Calculated properties

Tl2In2TeSe3 (Fmm2)
functional: r2SCAN+rVV10
electron DOS effective mass: 0.47 mₑ
conduction band effective density of states Nc at 300 K: 8.2e+18 cm⁻³
splitting between the lowest and second-lowest conduction bands: 1.14 eV
hole effective mass: 0.45 mₑ
effective hole mass for density of states calculations: 0.60 mₑ
NV (300 K): 1.2e+19 cm⁻³

orthorhombic Sr3AlSb3 (Pnma)
functional: r2SCAN+rVV10
electron DOS effective mass: 0.65 mₑ
conduction band effective density of states Nc at 300 K: 1.3e+19 cm⁻³
splitting between the lowest and second-lowest conduction bands: 0.00 eV
hole effective mass: 0.40 mₑ
effective hole mass for density of states calculations: 0.51 mₑ
NV (300 K): 9.1e+18 cm⁻³

orthorhombic YBi2TaO7 (Imma)
functional: r2SCAN meta-GGA
electron DOS effective mass: 1.5 mₑ
conduction band effective density of states Nc at 300 K: 4.5e+19 cm⁻³
splitting between the lowest and second-lowest conduction bands: 0.30 eV
hole effective mass: 4.8 mₑ
effective hole mass for density of states calculations: 10 mₑ
NV (300 K): 8e+20 cm⁻³

cubic zinc hexafluorogermanate (Fm-3m)
functional: r2SCAN meta-GGA
electron DOS effective mass: 0.45 mₑ
conduction band effective density of states Nc at 300 K: 7.5e+18 cm⁻³
hole effective mass: 2.0 mₑ
effective hole mass for density of states calculations: 11 mₑ
NV (300 K): 9.3e+20 cm⁻³
energy separation ΔE to the next valence band: 0.00 eV

monoclinic Li2CrF6 (P2_1/c)
functional: r2SCAN+U
electron DOS effective mass: 14 mₑ
conduction band effective density of states Nc at 300 K: 1.4e+21 cm⁻³
splitting between the lowest CB and the next like-spin CB: 0.00 eV
separation between the spin-up and spin-down conduction band minima: 1.52 eV
hole effective mass: 16 mₑ
effective hole mass for density of states calculations: 11 mₑ

rhombohedral K4La3US8 (R-3m)
functional: r2SCAN+rVV10
electron DOS effective mass: 0.82 mₑ
conduction band effective density of states Nc at 300 K: 1.9e+19 cm⁻³
splitting between the lowest CB and the next like-spin CB: 0.03 eV
hole effective mass: 3.3 mₑ
effective hole mass for density of states calculations: 5.2 mₑ
NV (300 K): 3e+20 cm⁻³

monoclinic K2Tl2PtO6 (C2/m)
functional: r2SCAN meta-GGA
electron DOS effective mass: 0.64 mₑ
conduction band effective density of states Nc at 300 K: 1.3e+19 cm⁻³
splitting between the lowest and second-lowest conduction bands: 1.79 eV
hole effective mass: 2.7 mₑ
effective hole mass for density of states calculations: 4.8 mₑ
NV (300 K): 2.6e+20 cm⁻³

monoclinic Nb2O2F3 (C2/c)
functional: r2SCAN meta-GGA
electron DOS effective mass: 2.3 mₑ
conduction band effective density of states Nc at 300 K: 8.8e+19 cm⁻³
splitting between the lowest CB and the next like-spin CB: 0.04 eV
hole effective mass: 1.8 mₑ
effective hole mass for density of states calculations: 3.1 mₑ
NV (300 K): 1.4e+20 cm⁻³

orthorhombic CsSiH5 (Imma)
functional: r2SCAN meta-GGA
electron DOS effective mass: 0.46 mₑ
conduction band effective density of states Nc at 300 K: 7.8e+18 cm⁻³
splitting between the lowest and second-lowest conduction bands: 1.74 eV
hole effective mass: 1.6 mₑ
effective hole mass for density of states calculations: 2.6 mₑ
NV (300 K): 1e+20 cm⁻³

trigonal CsScSnI6 (P312)
functional: r2SCAN+rVV10
electron DOS effective mass: 20 mₑ
conduction band effective density of states Nc at 300 K: 2.2e+21 cm⁻³
splitting between the lowest and second-lowest conduction bands: 0.00 eV
hole effective mass: 7.3 mₑ
effective hole mass for density of states calculations: 14 mₑ
NV (300 K): 1.3e+21 cm⁻³

tetragonal YAcF6 (P4_2/m)
functional: r2SCAN meta-GGA
electron DOS effective mass: 0.61 mₑ
conduction band effective density of states Nc at 300 K: 1.2e+19 cm⁻³
splitting between the lowest and second-lowest conduction bands: 0.86 eV
hole effective mass: 7.3 mₑ
effective hole mass for density of states calculations: 15 mₑ
NV (300 K): 1.4e+21 cm⁻³

monoclinic RbKSiSeS2 (C2/m)
functional: r2SCAN+rVV10
electron DOS effective mass: 1.1 mₑ
conduction band effective density of states Nc at 300 K: 3e+19 cm⁻³
splitting between the lowest and second-lowest conduction bands: 0.87 eV
hole effective mass: 1.9 mₑ
effective hole mass for density of states calculations: 2.4 mₑ
NV (300 K): 9.2e+19 cm⁻³

tetragonal Cs2PaOBr5 (I4mm)
functional: r2SCAN+rVV10
electron DOS effective mass: 30 mₑ
conduction band effective density of states Nc at 300 K: 4e+21 cm⁻³
splitting between the lowest and second-lowest conduction bands: 0.16 eV
hole effective mass: 2.1 mₑ
effective hole mass for density of states calculations: 5.3 mₑ
NV (300 K): 3.1e+20 cm⁻³

rosickyite (sulfur)
functional: r2SCAN+rVV10
electron DOS effective mass: 4.3 mₑ
conduction band effective density of states Nc at 300 K: 2.2e+20 cm⁻³
splitting between the lowest and second-lowest conduction bands: 0.00 eV
hole effective mass: 2.1 mₑ
effective hole mass for density of states calculations: 3.4 mₑ
NV (300 K): 1.5e+20 cm⁻³

monoclinic K2H2P2O6·H2O (P2_1/c)
functional: r2SCAN meta-GGA
electron DOS effective mass: 1.0 mₑ
conduction band effective density of states Nc at 300 K: 2.7e+19 cm⁻³
splitting between the lowest and second-lowest conduction bands: 0.48 eV
hole effective mass: 8.4 mₑ
effective hole mass for density of states calculations: 6.9 mₑ
NV (300 K): 4.6e+20 cm⁻³

Cs2LiGdAt6 (Fm-3m)
functional: r2SCAN+rVV10
electron DOS effective mass: 27 mₑ
conduction band effective density of states Nc at 300 K: 3.5e+21 cm⁻³
splitting between the lowest CB and the next like-spin CB: 0.04 eV
hole effective mass: 1.0 mₑ
effective hole mass for density of states calculations: 4.0 mₑ
NV (300 K): 2e+20 cm⁻³